| Compound | Space group | Case | Method | Work function [eV] |
|---|---|---|---|---|
| tetragonal LiSrB<sub>2</sub>(103) | I4/mmm, no. 139 | - | r2SCAN+rVV10 | 2.65 |
| hexagonal Sc<sub>2</sub>Si<sub>2</sub>Se(11-24) | P-6m2, no. 187 | - | r2SCAN meta-GGA | 3.83 |
| LiScAu | Cmcm | (100) surface | r2SCAN+rVV10 | 3.59 |
| tetragonal Ti<sub>3</sub>TaO<sub>8</sub>(112) | P-4m2, no. 115 | - | r2SCAN meta-GGA | 4.35 |
| cubic Ge<sub>7</sub>Te<sub>8</sub>(111) | Fm-3m, no. 225 | - | r2SCAN meta-GGA | 4.83 |
| hexagonal ScRh<sub>2</sub>In(10-13) | P6<sub>3</sub>/mmc, no. 194 | - | r2SCAN meta-GGA | 4.19 |
| trigonal Ni<sub>2</sub>Ga<sub>2</sub>Al(11-20) | P-3m1, no. 164 | spin-paired calculation | r2SCAN meta-GGA | 4.79 |
| tetragonal Sc<sub>2</sub>HfAu<sub>6</sub>(112) | I4/mmm, no. 139 | - | DFT (PBEsol) | 4.11 |
| tetragonal NbMoSi<sub>4</sub>(101) | P4/mmm, no. 123 | - | r2SCAN meta-GGA | 4.94 |
| tetragonal CaZn<sub>10</sub>In(210) | I4<sub>1</sub>/amd, no. 141 | - | r2SCAN meta-GGA | 4.08 |
| orthorhombic Cr<sub>3</sub>Al<sub>2</sub>Ge<sub>4</sub>(211) | Pmmn, no. 59 | - | r2SCAN meta-GGA | 4.39 |
| monoclinic ZrTi<sub>5</sub>N<sub>6</sub>(131) | C2/m, no. 12 | - | r2SCAN meta-GGA | 2.59 |
| Rh3AlBi2 | P63/mcm | (0001) surface | r2SCAN meta-GGA | 4.22 |
| SrRh2Bi2 | P4/nmm | (102) surface | r2SCAN meta-GGA | 3.52 |
| Sc6Al2N | Fm-3m | (110) surface | r2SCAN meta-GGA | 3.38 |
| tetragonal WBe<sub>2</sub>(110) | I4/mmm, no. 139 | - | r2SCAN meta-GGA | 4.31 |
| Sc3Se4 | C2/m | (101) surface | r2SCAN meta-GGA | 3.79 |
| Gd2FeIrB4 | P21/m | (111) surface | r2SCAN+rVV10 | 3.62 |
| CaPd4As2 | P42/mnm | (100) surface | r2SCAN meta-GGA | 3.32 |
| tetragonal LiPd<sub>2</sub>Ga(101) | P4/mmm, no. 123 | - | r2SCAN meta-GGA | 4.27 |
| Pt3O4 | Pm-3n | (110) surface | r2SCAN meta-GGA | 6.09 |
| RhGa6 | Ccce | (101) surface | r2SCAN meta-GGA | 4.37 |
| tetragonal Li<sub>5</sub>Pd<sub>2</sub>As(001) | P4/mmm, no. 123 | - | r2SCAN meta-GGA | 2.54 |
| orthorhombic Li<sub>2</sub>Pd<sub>2</sub>H<sub>3</sub>(201) | Cmmm, no. 65 | - | r2SCAN meta-GGA | 3.98 |
| tetragonal LaInTe(102) | P4/nmm, no. 129 | - | r2SCAN+rVV10 | 4.17 |
| orthorhombic MgPdSn(201) | Pnma, no. 62 | - | r2SCAN meta-GGA | 3.99 |
| orthorhombic V<sub>2</sub>Mn<sub>5</sub>Co<sub>2</sub>Al<sub>3</sub>(110) | Immm, no. 71 | - | r2SCAN meta-GGA | 4.09 |
| tetragonal MgGe(100) | P4/mmm, no. 123 | - | r2SCAN meta-GGA | 3.92 |
| monoclinic TiTe<sub>3</sub>(10-2) | P2<sub>1</sub>/m, no. 11 | - | r2SCAN+rVV10 | 4.61 |
| tetragonal Mg<sub>2</sub>NiZnGe<sub>2</sub>(100) | P-4m2, no. 115 | spin-paired calculation | DFT (PBEsol) | 3.85 |
| HoScNi | Pnma | (001) surface, no spin | r2SCAN meta-GGA | 2.67 |
| orthorhombic ZnTi<sub>6</sub>N<sub>4</sub>(130) | Cmcm, no. 63 | - | r2SCAN meta-GGA | 3.50 |